Computed values

| Formula | Symmetry | Case | Theory | Remark | Result | lab value |
|---|---|---|---|---|---|---|
| Y2CSe | P6_3/mmc | - | DFT (PBEsol) | - | near-Fermi-level density of states (DOS, window half-width ≈ 0.2 eV) 0.068 states/eV per atom; arithmetic mean of the Voigt and Reuss shear moduli 71.98 GPa; VRH Young's modulus 175.8 GPa; C11 193.4 GPa; C12 59.79 GPa; C13 56.50 GPa | - |
| Cu2ZnSiO4 | C2/m | - | DFT (PBEsol) | - | static k value 10.7 | - |
| HfGe2 | Cmcm | -1.5% biaxial strain in the (010) plane | DFT (r2SCAN) | - | lowest zone-centre optic mode frequency (negative when imaginary) 79.83 cm⁻¹ | - |
| HfTeSe | C2/m | - | MS2 | - | near-Fermi-level density of states (DOS, window half-width ≈ 0.4 eV) 0.155 states/eV per atom | - |
| MnFeSe2 | P-4m2 | on the lattice of MnFeS2 | rVV10 | doubtful | lowest zone-centre optic mode frequency (negative when imaginary) 116.7 cm⁻¹ | - |
| La3ZnIn2 | P4/mmm | +1.5% (001) biaxial strain | DFT (PBEsol) | without LO-TO splitting | ω_max(Γ) 116 cm⁻¹ | - |
| TaNb5S6 | P-31m | +2% (0001) biaxial strain | hybrid DFT (HSE06) | - | calculated bandgap energy 0.00 eV | - |
| HfTiZn | P4/nmm | - | hybrid DFT (HSE06) | - | bulk elastic modulus 114 GPa | - |
| A15 Ta3Pt | - | - | MS0 | - | near-Fermi-level density of states (DOS, window half-width ≈ 0.2 eV) 1.197 states/eV per atom | - |
| zinc telluride (ZnTe) | Pmmn | - | DFT (r2SCAN) | - | mass per unit volume 5.183 g/cm³; mean distance to the closest neighbouring atom 2.627 angstrom; lattice constant a 4.311 angstrom; b lattice parameter 13.36 angstrom; lattice parameter c 6.440 angstrom; average of the 4 shortest interatomic distances from the Zn site 2.660 angstrom | ZnTe (F-43m): density = 5.636 g/cm³ (300 K) |
| MgInGa4Se8 | F-43m | - | MACE-MPA-0 (machine-learned potential) | without LO-TO splitting | ω_max(Γ) 239 cm⁻¹ | - |
| bismuth vanadate (BiVO4) | C2/m | - | hybrid DFT (HSE06) | - | average of the 6 shortest interatomic distances from the Bi site 2.394 angstrom | - |
| Zn4S3Te | R3m | -4.5% uniaxial strain along [0001] | PBE0 | - | calculated lowest direct band-gap energy E_dir 2.089 eV; energy relative to the unstrained structure 15.34 meV atom⁻¹; longitudinal stress in uniaxial tension (+) or compression (−) -4.873 GPa | - |
| Ba2AgAuSb2 | P-6m2 | - | DFT (r2SCAN) | - | enthalpy of formation -1.00 eV per atom | - |
| Cd4Zn2SeS3Te2 | C2 | -1.5% (001) biaxial strain | hybrid DFT (HSE06) | - | lowest zone-centre optic mode frequency (negative when imaginary) 38.21 cm⁻¹ | - |
| Ga4AlN5 | R3m | - | rMS-RPBEl | - | electron band mass 0.18 m_0 | - |